Simulation summary

tetragonal BaPtCd (P4/nmm, no. 129) was studied in r2SCAN, where its density equals 9.01 g/cm³, its cohesive energy equals 3.59 eV/atom and its states at Fermi level equals 0.22 per eV per atom.
In the lab, Zn(OH)2 (P212121) shows a density of 3.1 g/cm³. Within r²SCAN+rVV10, Zn(OH)2 (P21/c) is found to have a density of 4.26 g/cm³, an energy above competing phases of 51 meV/atom and a cohesive energy of 3.67 eV/atom.
B19 WIr (Pmma) was studied in r2SCAN, where its density equals 20.99 g/cm³, its cohesive energy equals 7.85 eV/atom and its states at Fermi level equals 0.59 per eV per atom.
When NiRhAs (P4/nmm) is measured, the density is 10.09 g/cm³ (zaccariniite). NiRhAs (P4/nmm) was studied in r2SCAN, where its density equals 10.01 g/cm³, its energy above competing phases equals -42 meV/atom, its cohesive energy equals 4.75 eV/atom and its states at Fermi level equals 0.14 per eV per atom.
Within r2SCAN, Mg2OsH6 (Fm-3m) is found to have a density of 5.55 g/cm³, an energy above competing phases of -122 meV/atom and a cohesive energy of 3.24 eV/atom.
KNaHgO2 (P4/nmm) was studied in r2SCAN, where its density equals 4.64 g/cm³, its energy above competing phases equals 20 meV/atom and its cohesive energy equals 2.80 eV/atom.
rhombohedral Rh2IrPd (R-3m, no. 166) was studied in r2SCAN, where its density equals 14.82 g/cm³, its energy above competing phases equals 36 meV/atom, its cohesive energy equals 5.51 eV/atom and its states at Fermi level equals 1.37 per eV per atom.
Experimentally, SrPd5 (P6/mmm) has a density of 9.266 g/cm³ (Cu5Ca type). Within r2SCAN, hexagonal SrPd5 (P6/mmm, no. 191) is found to have a density of 9.24 g/cm³, an energy above competing phases of -12 meV/atom, a cohesive energy of 4.10 eV/atom and a states at Fermi level of 0.87 per eV per atom.